Calculated properties

Crystal, Functional, Remark, Highest-frequency Γ mode without LO–TO splitting [1/cm]
ζ-Ti4N3, MACE-MPA-0 (machine-learned potential), without LO-TO splitting, 569